Compound, Symmetry, Case, Theory, Remark, Result
MnBr2, -, "free-standing 2D crystal, biaxially strained in plane by +1%", r2SCAN, -, maximum atom-resolved spin moment 4.533 Bohr magnetons; strain energy E_s 1.211 meV per atom; mean in-plane 2D stress (positive = tensile) 0.440 N/m
WIrO4, Pmmm, -, WC, "doubtful: the average over energy may be far from the value at the Fermi level itself, and can even change the other way", density of states N(E) averaged over approximately E_F ± 0.4 eV 0.474 states/eV per atom
LaYO3, "P3m1, No. 156", -, SCAN, -, CBM effective mass 1.00 mₑ
Nd2Mn4Al3, Cmce, -, PBE, -, unit cell dimension a 5.680 angstrom; cell parameter along the b axis 15.98 angstrom; c-axis length 7.329 angstrom